MoSeTe (space group P63mc, hexagonal), two-dimensional (2D) nanosheet, 4-layer-thick film by sX-LDA (remark: doubtful) → work function φ 5.99 eV